| Crystal | System | Functional | Remark | Result |
|---|---|---|---|---|
| a-HfO₂ with an OH site density of 6.7 sites/nm² | reaction Mo(NMe2)4 → Mo(NMe2)3* + NMe2* (Mo(NMe2)4 = tetrakis(dimethylamido)molybdenum), supercell area 1.19 nm², p_gas = 10 Pa | transition-state theory on optB88-vdW//r2SCAN+rVV10 | r2SCAN+rVV10 missed its lab check on sticking probabilities; a lower path may exist; a spin crossing wasn't calculated; a structure isn't fully relaxed; crowded by its periodic images; one patch of a glass that a learned potential made; other bonds change too; the path was followed in a higher electronic state; the product can fall back, so it assumes a further step that takes 1 s; with estimated vibrations | log10 of the net rate per site in s⁻¹, ignoring competing reactions (150 °C) -16.2; log10 of the net rate per site in s⁻¹, ignoring competing reactions (250 °C) -16.8; log10 of the net rate per site in s⁻¹, ignoring competing reactions (350 °C) -17.2; log10 of the net rate per site in s⁻¹, ignoring competing reactions (450 °C) -17.5 |
| a-SiO₂ with an OH site density of 4.1 sites/nm² | reaction O-H* + CoCp(CO)2 → O-Co(CO)2* + CpH (CoCp(CO)2 = dicarbonyl(cyclopentadienyl)cobalt) at a full inhibitor layer of acetic acid (bound by AcOH + OH* → C2H3O2* + H2O; 3.4 per nm²), supercell area 1.45 nm², p_gas = 10 Pa | transition-state theory on rev-vdW-DF2//r2SCAN+rVV10 | not checked against measurements; from a constrained structure, not a true saddle; one patch of a glass that a learned potential made; the slab has a lower form; with estimated vibrations | log10 of the net rate per site in s⁻¹, ignoring competing reactions (150 °C) -27.1; log10 of the net rate per site in s⁻¹, ignoring competing reactions (250 °C) -22.0; log10 of the net rate per site in s⁻¹, ignoring competing reactions (350 °C) -18.5 |
| W(110) (clean surface) | reaction HfCp(NMe2)3 → Hf(C5H5)(NMe2)2* + NMe2* (HfCp(NMe2)3 = (cyclopentadienyl)tris(dimethylamido)hafnium) at a full inhibitor layer of (dimethylamino)dimethyl(octyl)silane (bound by SiMe2(nOct)(NMe2) → SiC11H26N* + CH3*; 1.3 per nm²), supercell area 1.48 nm², p_gas = 10 Pa | transition-state theory on r2SCAN+rVV10 | not checked against measurements; an unconfirmed saddle; the inhibitors move aside, over an unknown barrier; the product can fall back, so it assumes a further step that takes 1 s; with estimated vibrations | log10 of the net rate per site in s⁻¹, ignoring competing reactions (150 °C) -27.7; log10 of the net rate per site in s⁻¹, ignoring competing reactions (250 °C) -26.3; log10 of the net rate per site in s⁻¹, ignoring competing reactions (350 °C) -25.3 |
| TiN (100), bare | reaction Mo(cht)(CO)3 → C10H7MoO3* + H* (by C-H scission, on the surface's metal atoms; Mo(cht)(CO)3 = tricarbonyl(cycloheptatriene)molybdenum) at a full inhibitor layer of trimethoxy(propyl)silane (bound by Si(nPr)(OMe)3 → SiC5H13O2* + CH3O*; 1.7 per nm²), supercell area 1.78 nm², p_gas = 10 Pa | transition-state theory on rev-vdW-DF2//r2SCAN+rVV10 | not checked against measurements; an unconfirmed saddle; assumes that the H is carried off; with estimated vibrations | log10 of the net rate per site in s⁻¹, ignoring competing reactions (150 °C) -18.1; log10 of the net rate per site in s⁻¹, ignoring competing reactions (250 °C) -15.3; log10 of the net rate per site in s⁻¹, ignoring competing reactions (350 °C) -13.3 |